DFT results

Q: What does DFT (PBEsol) give for a (010)-oriented surface of orthorhombic Ga₂Al₃P₄As (Imm2) (3.9 Å thin film)?
A: The IP is 5.71 eV.

Task: estimate the TASK result for the (110) surface of zinc-blende BePo (F-43m) (10.3 Å film).
Answer: IP 4.96 eV

Task: estimate the DFT (PBEsol) result for the (100) surface of Ba4As2O (I4mm) (5.1 Å film).
Answer: IP 2.24 eV

Q: What does HSE06 hybrid DFT give for the (010) surface of Ca2CdAs2 (Cmc21) (16.2 Å film)?
A: The IP is 3.61 eV.

Task: estimate the vdW-DF3-opt2 result for a (101̄0)-oriented surface of hexagonal NaICl₂ (P6₃/mmc) (7.6 Å thin film).
Answer: IP 6.23 eV

Q: What does optB86b-vdW give for a (110)-oriented surface of orthorhombic HC₂N₃ (Cmc2₁) (7.7 Å thin film)?
A: The IP is 6.73 eV.

Task: estimate the PBEsol+D3 result for a (112̄0)-oriented surface of trigonal MgZnS₂ (P3m1) (5.8 Å thin film).
Answer: IP 6.21 eV

Task: estimate the vdW-DF2 result for an atomically thin sheet of Cu₂SnCl₆.
Answer: IP 6.35 eV